Compound & Symmetry & Theory & Result \\
\hline
SrInAl & Pnma & r2SCAN & number of 5s electrons per indium atom in filled states 1.2; In 5s-band center vs. EF (occupied states) -6.17 eV; number of 5p electrons per indium atom in filled states 2.6; In 5p-band center vs. EF (occupied states) -2.57 eV; number of 3p electrons per aluminum atom in filled states 2.4; Al 3p-band center vs. EF (occupied states) -2.65 eV \\
Ce6SbS12 & R-3 & r2SCAN+rVV10 & number of 5d electrons per cerium atom in filled states 1.9; number of 4f electrons per cerium atom in filled states 1.0; Ce 4f-band center vs. EF (occupied states) -0.69 eV; number of 5s electrons per antimony atom in filled states 1.6; Sb 5s-band center vs. EF (occupied states) -9.52 eV; number of 5p electrons per antimony atom in filled states 2.3 \\